| compound | space group | functional | remark | calculated band gap [eV] |
|---|---|---|---|---|
| tetragonal ZnLa2O2 | I4/mmm | r2SCAN meta-GGA | - | 0.00 |
| orthorhombic CsGeH3 | Pnma | HSE06 hybrid DFT | - | 3.41 |
| rhombohedral Sc8P3NSe3 | R-3m | r2SCAN meta-GGA | - | 0.00 |
| Ba(O2)F | Cm | HSE06 hybrid DFT | - | 2.10 |
| monoclinic KCoPO4·H2O | Pc | HSE06 hybrid DFT | - | 4.85 |
| Ni7AlSb2As2 | I4/mmm | r2SCAN meta-GGA | - | 0.00 |
| hexagonal NiHoP | P63/mmc | HSE06 hybrid DFT | 4f levels left out | 0.00 |
| KCr5Se8 | C2/m | HSE06 hybrid DFT | - | 0.93 |
| tetragonal In8Y | I4/mmm | r2SCAN meta-GGA | - | 0.00 |
| InSb(P2O7)2 | Pna21 | HSE06 hybrid DFT | - | 5.32 |
| K2Na(CO3)(HCO3)·2H2O | Pnma | HSE06 hybrid DFT | - | 6.34 |
| LiPuZrS4 | Imma | HSE06 hybrid DFT | - | 1.15 |
| orthorhombic FeMn | Pmmn | r2SCAN meta-GGA | - | 0.00 |
| orthorhombic SnRhCa | Pnma | r2SCAN meta-GGA | - | 0.00 |
| Mn3(SeO3)4 | P-1 | HSE06 hybrid DFT | - | 1.85 |
| monoclinic Ni5Sb2 | C2/m | r2SCAN meta-GGA | - | 0.00 |
| cubic Cs2GeCl6 | Fm-3m | HSE06 hybrid DFT | - | 3.46 |
| orthorhombic CdCeRbTe3 | Cmcm | r2SCAN+rVV10 | - | 1.07 |
| tetragonal Al4Ga3Ba2Si | P-4m2 | r2SCAN meta-GGA | - | 0.00 |
| orthorhombic CuYCaS3 | Cmcm | HSE06 hybrid DFT | - | 2.18 |
| LiY3SiS7 | P63 | HSE06 hybrid DFT | - | 3.25 |
| tetragonal RbGe | I41/acd | r2SCAN meta-GGA | - | 1.31 |
| monoclinic BaIn2P4O14 | C2/c | HSE06 hybrid DFT | - | 6.19 |
| rhombohedral Y8Ge3PSe4 | R-3m | r2SCAN meta-GGA | - | 0.00 |